Crystal, Symmetry, System, Functional, Remark, Result
4H-SiC, P63mc, "Sn on Si's site, 4H polytype, hexagonal (h) Si site, neutral, averaged over directions", PBEsol (partly with r²SCAN force constants) + T-matrix and Boltzmann transport, "the same calculation in r2SCAN missed its lab check; from a small supercell, whose images affect the defect strongly", threshold defect concentration (lowering the lattice thermal conductivity at 300 K by 10%) 1.1e+18 cm⁻³; threshold defect concentration (lowering the lattice thermal conductivity at 300 K by 50%) 4.1e+19 cm⁻³
cubic diamond (carbon), -, "O at a substitutional site, charge +1, 1 unpaired electron, no free-carrier scattering", PBEsol (partly with r²SCAN force constants) + T-matrix and Boltzmann transport, "the same calculation in r2SCAN missed its lab check on dopants that give free carriers; leaves out scattering by the defect's spin or reorientation; from a small supercell, whose images affect the defect strongly", threshold defect concentration (lowering the lattice thermal conductivity at 300 K by 10%) 2.7e+18 cm⁻³; threshold defect concentration (lowering the lattice thermal conductivity at 300 K by 50%) 4.2e+19 cm⁻³
alpha-gallium(III) oxide, -, "As substitutional on O, charge -1, no free-carrier scattering, averaged over directions", HSE06 (partly with r²SCAN force constants) + T-matrix and Boltzmann transport, the same calculation in r2SCAN missed its lab check on dopants that give free carriers; the defect's scattering is probably a little low, threshold defect concentration (lowering the lattice thermal conductivity at 300 K by 10%) 1.9e+19 cm⁻³; threshold defect concentration (lowering the lattice thermal conductivity at 300 K by 50%) 3.5e+20 cm⁻³
zinc-blende GeSi, -, "W substitutional on Ge, ordered model, neutral, 2 unpaired electrons", r²SCAN + T-matrix and Boltzmann transport, "this method missed its lab check; leaves out scattering by the defect's spin or reorientation; the real, disordered material conducts heat much less well", threshold defect concentration (lowering the lattice thermal conductivity at 300 K by 10%) 1.6e+18 cm⁻³; threshold defect concentration (lowering the lattice thermal conductivity at 300 K by 50%) 3.1e+19 cm⁻³
wurtzite GaN, P63mc, "Bi on Ga's site, neutral, averaged over directions", PBEsol (partly with r²SCAN force constants) + T-matrix and Boltzmann transport, the same calculation in r2SCAN missed its lab check, threshold defect concentration (lowering the lattice thermal conductivity at 300 K by 10%) 1.6e+18 cm⁻³; threshold defect concentration (lowering the lattice thermal conductivity at 300 K by 50%) 4.1e+19 cm⁻³
zinc-blende boron nitride, -, "Mo substitutional on B, charge +1, 2 unpaired electrons, no free-carrier scattering", PBEsol (partly with r²SCAN force constants) + T-matrix and Boltzmann transport, "the same calculation in r2SCAN missed its lab check on dopants that give free carriers; the defect's scattering is probably a little low; leaves out scattering by the defect's spin or reorientation; from a small supercell, whose images affect the defect strongly", threshold defect concentration (lowering the lattice thermal conductivity at 300 K by 10%) 3.4e+18 cm⁻³; threshold defect concentration (lowering the lattice thermal conductivity at 300 K by 50%) 5.3e+19 cm⁻³
gallium phosphide, -, "Sn substitutional on Ga, charge +1, no free-carrier scattering", PBEsol (partly with r²SCAN force constants) + T-matrix and Boltzmann transport, the same calculation in r2SCAN missed its lab check on dopants that give free carriers; the defect's scattering is probably a little low, threshold defect concentration (lowering the lattice thermal conductivity at 300 K by 10%) 8.1e+18 cm⁻³; threshold defect concentration (lowering the lattice thermal conductivity at 300 K by 50%) 1.5e+20 cm⁻³
rutile SnO2, P42/mnm, "N on O's site, neutral, 1 unpaired electron, averaged over directions", PBEsol (partly with r²SCAN force constants) + T-matrix and Boltzmann transport, the same calculation in r2SCAN missed its lab check; leaves out scattering by the defect's spin or reorientation, threshold defect concentration (lowering the lattice thermal conductivity at 300 K by 10%) 2.6e+20 cm⁻³
magnesium oxide, -, "interstitial N, charge -1, no free-carrier scattering", HSE06 (partly with r²SCAN force constants) + T-matrix and Boltzmann transport, the same calculation in r2SCAN missed its lab check on dopants that give free carriers; the defect's scattering is probably a little low, threshold defect concentration (lowering the lattice thermal conductivity at 300 K by 10%) 2.5e+19 cm⁻³; threshold defect concentration (lowering the lattice thermal conductivity at 300 K by 50%) 3.5e+20 cm⁻³
indium gallium zinc oxide, R3m, "S substitutional on O, ordered model, (1 Ga + 3 Zn)-coordinated O site, neutral, averaged over directions", HSE06 (partly with r²SCAN force constants) + T-matrix and Boltzmann transport, "the same calculation in r2SCAN missed its lab check; the real, disordered material conducts heat much less well", threshold defect concentration (lowering the lattice thermal conductivity at 300 K by 10%) 6.5e+19 cm⁻³
indium phosphide, -, "Mg substitutional on In, charge -1, no free-carrier scattering", PBEsol (partly with r²SCAN force constants) + T-matrix and Boltzmann transport, the same calculation in r2SCAN missed its lab check on dopants that give free carriers; the defect's scattering is probably a little low; the change in the bonds probably reaches beyond the atoms calculated, threshold defect concentration (lowering the lattice thermal conductivity at 300 K by 10%) 7.5e+18 cm⁻³; threshold defect concentration (lowering the lattice thermal conductivity at 300 K by 50%) 1.1e+20 cm⁻³
wurtzite AlN, P63mc, "interstitial H, charge +1, no free-carrier scattering, averaged over directions", r²SCAN + T-matrix and Boltzmann transport, "this method missed its lab check on dopants that give free carriers; the defect's scattering is probably a little low; rough, as an atom is too loosely held to be harmonic", threshold defect concentration (lowering the lattice thermal conductivity at 300 K by 10%) 2.5e+18 cm⁻³; threshold defect concentration (lowering the lattice thermal conductivity at 300 K by 50%) 5.4e+19 cm⁻³
alpha-aluminum oxide, -, "N substitutional on O, neutral, 1 unpaired electron, averaged over directions", PBEsol (partly with r²SCAN force constants) + T-matrix and Boltzmann transport, the same calculation in r2SCAN missed its lab check; leaves out scattering by the defect's spin or reorientation, threshold defect concentration (lowering the lattice thermal conductivity at 300 K by 10%) 3.8e+20 cm⁻³
gallium arsenide, -, "C substitutional on Ga, neutral, 1 unpaired electron", HSE06 (partly with r²SCAN force constants) + T-matrix and Boltzmann transport, "the same calculation in r2SCAN missed its lab check; leaves out scattering by the defect's spin or reorientation; the change in the bonds probably reaches beyond the atoms calculated; from a small supercell, whose images affect the defect strongly", threshold defect concentration (lowering the lattice thermal conductivity at 300 K by 10%) 1.4e+19 cm⁻³; threshold defect concentration (lowering the lattice thermal conductivity at 300 K by 50%) 1.9e+20 cm⁻³
beta-silicon nitride, -, "S substitutional on N, 2c (on the threefold axis) N site, charge +1, no free-carrier scattering, averaged over directions", PBEsol (partly with r²SCAN force constants) + T-matrix and Boltzmann transport, the same calculation in r2SCAN missed its lab check on dopants that give free carriers; the defect's scattering is probably a little low; this method makes the pure crystal's conductivity far too high; a defect's relative effect may be much too large, threshold defect concentration (lowering the lattice thermal conductivity at 300 K by 10%) 1e+19 cm⁻³; threshold defect concentration (lowering the lattice thermal conductivity at 300 K by 50%) 2e+20 cm⁻³
cubic boron arsenide, -, "C substitutional on B, charge +1, no free-carrier scattering", PBEsol (partly with r²SCAN force constants) + T-matrix and Boltzmann transport, the same calculation in r2SCAN missed its lab check on dopants that give free carriers, threshold defect concentration (lowering the lattice thermal conductivity at 300 K by 10%) 1.1e+19 cm⁻³; threshold defect concentration (lowering the lattice thermal conductivity at 300 K by 50%) 1.2e+20 cm⁻³